Calculated properties

| Compound | Symmetry | Method | V/N [A^3/atom] |
|---|---|---|---|
| TiV<sub>2</sub>Ru | F-43m, cubic | AM05 | 14 |
| HfZrCSb | P63mc | PBEsol | 17 |
| BaSrAg<sub>2</sub>S<sub>2</sub>Se | Cm, monoclinic | PBEsol | 26 |
| rhombohedral CaHgI2 | No. 166 | rev-vdW-DF2 | 42 |